Computed values

DFT-r2SCAN predicts that Heusler SnNi₂Lu (space group #225) has a Fermi-level density of states of 0.59 per eV per atom.
DFT-r2SCAN predicts that In₄Ir₂Hf₅ (space group #55) has a (ρλ)_max (worst transport axis) of 134 ×10⁻¹⁶ Ω m².